Simulation summary

Task: estimate the DFT-LDA result for CuZr in Cmcm, No. 63 (remark: doubtful: it includes the strain energy of another functional's geometry).
Answer: total energy with respect to the CsCl structure type -31.94 meV atom⁻¹